Simulation summary

Task: estimate the r2SCAN result for Fe67Co18Nb8P7 metallic glass (remark: a learned potential made the glass).
Answer: harmonic heat capacity at 100 K 0.234 kJ/(kg K), harmonic heat capacity at 150 K 0.316 kJ/(kg K), harmonic heat capacity at 200 K 0.358 kJ/(kg K), harmonic heat capacity at 250 K 0.382 kJ/(kg K), harmonic heat capacity at room temperature 0.396 kJ/(kg K) and harmonic heat capacity at 400 K 0.411 kJ/(kg K)

Q: What does r2SCAN+rVV10 give for a-ZnO-SiO2-WO3-SnO2 (30 mol% SiO2, 20 mol% WO3 and 15 mol% SnO2, balance ZnO) (remark: a learned potential made the glass)?
A: The mass density (ρ) is 4.82 g/cm3.